[HSE06 ΔSCF on r²SCAN+rVV10 geometries] aminated monoclinic HfO2(001), with 3.8 bridging NH2 and 3.8 bridging OH per nm², surface Hf atom (bonded to 5 O and N, and to F of the adsorbate; 1.2 Å below the adsorbate-free surface's top heavy atom) beside intact adsorbed MoF6, coverage 0.95 per nm² (remark: its lab check passed, but had no case like this; the surface is metastable, as it has a lower form; at best metastable, as a reacted form is lower; less sure for a transition metal in a compound): Hf 4f7/2 binding energy shift relative to the substrate peak = -0.12 eV